an O dangling bond (backed by one Si) with added H near the interface of amorphous SiO2 on monolayer MoS2, 0.5 Å into the amorphous SiO2 from interface 1 | HSE06+D3(BJ) (remark: one site in one model; a lower structure may be missing; this method missed its lab check) | binding energy (positive if bound) relative to a free H atom (Fermi level at the CBM of monolayer MoS2): 3.75 eV
3C-SiC (F4̄3m), Cu on the Si site, 3C polytype, charge -2, spin 1/2, about C1 symmetry, nucleus: C with 4 Si at 1.87 to 1.91 Å, 4.76 Å from the atom with the most spin, the higher in isotropic coupling's size of 2 such | HSE06 | isotropic ¹³C hyperfine coupling a: 9.52 MHz | axial ¹³C hyperfine coupling b (A∥ = a + 2b): 1.75 MHz | net spin on the atom (in its Voronoi cell): 0.016 electrons | net s spin on the atom (in its PAW sphere): 0.002 electrons | net p spin on the atom (in its PAW sphere): 0.009 electrons
N diffusion along the coincidence interface of Ru(0001) with N-terminated WC-type TaN(0001), 16:13 lattice match, 13.9° rotation, strains of 2.2% and 2.2% in TaN | PBEsol (remark: the same calculation in r2SCAN missed its lab check; an idealized interface; some host atoms leave their sites in the lowest form) | migration barrier of the interstitial N (along [2-1-10]): 1.32 eV | migration barrier of the interstitial N (along [01-10]): 1.32 eV
amorphous In-Ga oxide (In:Ga = 2:1), Ga atom (with a share of the trapped electrons; neighbours O at 1.91, 2.01, 2.09 and 2.29 Å; nearest metal Ga at 2.92 Å; 1.55 Å from the defect) at an O vacancy (charge 0; the missing O was bonded to 2 In and 2 Ga; nearest metals Ga at 1.6 Å, In at 2.1 Å, Ga at 2.2 Å, In at 2.4 Å and Ga at 3.4 Å) | r²SCAN (remark: not checked against measurements; a learned potential made the glass; the structure isn't a minimum in HSE06; with the core hole its sign may differ) | initial-state Ga 1s binding-energy shift (relative to its element's mean in the defect-free film): 0.22 eV | initial-state Ga 1s binding-energy shift (relative to the same atom without the defect): 0.23 eV
bare AlAs(001)-c(4×4)β, reaction GaCl(g) → GaCl* (adsorption of a growth species), slab area 1.28 nm² per cell | r2SCAN+rVV10 (remark: not checked against measurements; a bond of the slab itself opens) | adsorption energy (negative if bound): -1.19 eV
amorphous In-Ga-Zn-O (In:Ga:Zn = 1:3:6), In atom (neighbours O at 2.10, 2.11, 2.15 and 2.19 Å; H at 1.90 Å; nearest metal Zn at 3.22 Å; 1.9 Å from the defect) at an O vacancy holding two H (charge +2; as one H on metal and a hydroxyl; the missing O was bonded to 3 In and 1 Zn; nearest metals In at 2.2 Å, In at 2.4 Å, Zn at 2.5 Å, In at 3.1 Å and In at 3.2 Å) | HSE06 on r2SCAN geometries (remark: such values missed their lab check, which had only other elements; a learned potential made the glass; the sign means little, as η is near 1) | quadrupole coupling C_Q of ¹¹⁵In: -172 MHz | field-gradient asymmetry η: 0.85
HfN (Fm3̄m), free-standing (111) slab, 0.39 nm thick,, 3 atomic planes thick, hafnium outermost on each side | PBEsol on rescaled r2SCAN geometries | density of states at the Fermi level: 1.02 states/(eV atom)
ordered Mg₀.₅Zn₀.₅Se (P4̄m2), B on the Zn site, chemically ordered alloy | r2SCAN+rVV10 | Bader charge of the B atom (defect charge +1): 0.83 e | Bader charge of the B atom (defect charge -1): -0.04 e
3-atom gold cluster on oxygen-covered W(110) (1/2 monolayer, three-fold hollows, 2×1), lowest-energy structure found, unreacted with the surface | RPBE (remark: the same calculation in r2SCAN+rVV10 missed its lab check) | binding energy per atom against isolated adatoms (positive if bound): 0.07 eV | energy to detach one atom as an isolated adatom: 0.15 eV | energy per atom relative to the bulk metal: 0.02 eV | binding energy per atom against free atoms (positive if bound): 2.44 eV
HCl adsorbed on Si-terminated NiSi2(111) precovered with 15.6 Ni per nm², 1.15 nm² cell | r2SCAN+rVV10//rev-vdW-DF2 (remark: the same calculation in rev-vdW-DF2 missed its lab check on clean surfaces; it binds differently on the clean surface) | change in adsorption energy from the clean surface (positive if weaker): -0.32 eV
a shorted capacitor of wurtzite Zn0.67Mg0.33O (0001) between Al-ended NiAl(001) electrodes, 8 cation planes thick, ordered alloy with zigzag chains of the rarer cation, CsCl-type NiAl strained to fit the film, single domain, at the interface that the polarization points toward | r2SCAN+rVV10 (remark: not checked against measurements; an interface reacted; the film reconstructed here) | areal density of contacts from the film's O to the electrode's Al: 7.3 per nm² | shortest length of contacts from the film's O to the electrode's Al: 1.76 Å | mean length of contacts from the film's O to the electrode's Al: 1.80 Å | areal density of contacts from the film's Zn to the electrode's Al: 7.3 per nm² | shortest length of contacts from the film's Zn to the electrode's Al: 2.61 Å | mean length of contacts from the film's Zn to the electrode's Al: 2.70 Å
a free-standing (010) film of 6 cation layers cut from polar orthorhombic (Pca21) ZrO2, polar axis c, with 2 HF taken up on each face per 27 Å² cell | r2SCAN+rVV10 (remark: the same calculation in HSE06 missed its lab check; sensitive to the arrangement of H; the k-mesh can miss a band edge) | ionisation energy (from the bulk band edge, mean of both faces): 7.91 eV